DFT results

Within PBEsol at r2SCAN's lattice, the B–F complex (B_{Ga}–F_{i}) in wurtzite GaN (space group P6_3mc, #186) (charge 0, C1 but nearly Cs symmetry, local vibrational mode: the highest of 7, shared by the defect's B and F) is found to have a wave number within the harmonic approximation of 1049 cm⁻¹. Within HSE06, interstitial H near the interface of SiO2 on relaxed Si0.25Ge0.75(001) (0.4 Å into the Si0.25Ge0.75 from interface 1, bonded to 2 Si at charge +1, bonded to 1 Si at charge -1) (remark: one site in one model) is found to have a spin-only total magnetic moment of the supercell, charge state +1 of 0.00 μ_B, a shortest bond length of the H atom, to Si, charge state +1 of 1.609 Å and an intrinsic atomic orbital (IAO) partial charge of H in charge state +1 of -0.19 e. Within r2SCAN, a missing oxygen atom near the interface of o-Hf0.5Zr0.5O2(100) on a-Al2O3 (5.1 Å into the amorphous Al2O3 from interface 2, at a site bonded to 3 Al) (remark: one site in one model; a metastable level in HSE06; the same calculation in HSE06 missed its lab check) is found to have a position of the +1/0 level above the valence-band top of orthorhombic Hf0.5Zr0.5O2 of 2.47 eV. Al(CH3)2Cl adsorbed on (110)-oriented, Al/Ir-terminated IrAl after predeposition of 3.9 Al atoms per nm² (1.02 nm² cell) was studied in rev-vdW-DF2 (remark: it may split as it lands), where its net Bader charge of the adsorbate equals -0.32 e, its Δφ on adsorption equals 0.38 eV and its largest harmonic frequency of the adsorbed species equals 3011 cm⁻¹.